We ran DFT (PBEsol) on Mn₂NiZn (space group P4/mmm) and found that its average DOS within approximately ±0.2 eV of the Fermi level is 0.695 states/eV per atom, its average electron speed at the Fermi level is 3.694 10⁵ m/s, its spin polarisation in the vicinity of the Fermi level is -42.10 % and its highest spin magnetic moment among all atomic sites is 3.668 μ_B.

We ran DFT (r2SCAN) on the (11-20) surface of TiNbC2 (space group R-3m) (4.6 Å film) and found that its average DOS within approximately ±0.2 eV of the Fermi level is 0.477 states/eV per atom.

We ran DFT (PBEsol) on TaInS₂ (112̄0) (space group P6̄m2) (9.8 Å film) and found that its average DOS within approximately ±0.2 eV of the Fermi level is 0.399 states/eV per atom.

When Li₂Pt₃B (001) (space group P4₃32) (8.4 Å film) is calculated with r2SCAN+rVV10, the average DOS within approximately ±0.2 eV of the Fermi level is 0.321 states/eV per atom.